Computed values

a single Mn adatom on Cu(100) was studied in RPBE (remark: the same calculation in r2SCAN+rVV10 missed its lab check on barriers), where its minimum activation energy for surface diffusion by hopping equals 0.409 eV and its surface exchange barrier equals 0.738 eV.